DFT results

Calculations on orthorhombic copper germanium telluride [Imm2] with r2SCAN yield a volume per atom of 26.8 A^3/atom.
With r2SCAN, we obtain for tetragonal Al₂TaW₅ [P4̄m2] a phonon-limited basal-plane resistivity at 300 K of 27.10 μΩ cm, a c-axis ρ_e-ph at 300 K of 30.55 μΩ cm, a λ of 0.299 and an electronic MFP λ_e (T = 300 K) of 7.446 nm.